We ran MGGAC on a neutral interstitial H atom (H(i)) in La3Bi2Te in Immm (supercell of 30 atoms) and found that its DOS within ~0.4 eV of EF is 0.350 states/eV per atom.

When Au substituting for Zn (next to 2 Sc, 2 Y and 10 Zn) in YScZn6 in P4/mmm (1 in 24) is calculated with hybrid DFT (HSE06), the DOS within ~0.4 eV of EF is 0.240 states/eV per atom.